Calculated properties

cluster of 6 Co atoms on Si(111) with each top Si atom bonded to one CH₃, best structure from the search, no reaction with the substrate by r2SCAN+rVV10 (remark: this method missed its lab check; a larger cell may hold a lower, longer shape; rests on an intact structure that is metastable against reacting with the surface) -> cohesive energy per atom of the adsorbed cluster, including its bonding to the surface, vs. free atoms (positive = bound) 2.53 eV, ΔE of fission into supported clusters of size 4 and 2 -3.85 eV, ΔE of fission into supported clusters of size 3 and 3 -4.32 eV